Computed values

LDA run on LaHg2Cd (Fm-3m) finished: volume per atom = 24 Å³ per atom
WC run on PdPb3 (Pmmn) finished: calculated energy band gap = 0.0 eV